compound, case, functional, remark, gallium-69 hyperfine parameter along the principal axis of weakest coupling [MHz], ⁶⁹Ga principal hyperfine coupling constant (second largest in magnitude) [MHz], largest-magnitude principal value of the ⁶⁹Ga hyperfine tensor [MHz]
α-GaN, "V_N-H_i complex, charge +1, spin 1/2, about Cs symmetry, nucleus: Ga with 1 H at 1.79 Å and 3 N at 1.90 to 1.91 Å, 3.46 Å from the atom with the most spin", HSE, this charge is never the stable one; the isotropic part lacks core polarization, 89.0, 90.3, 117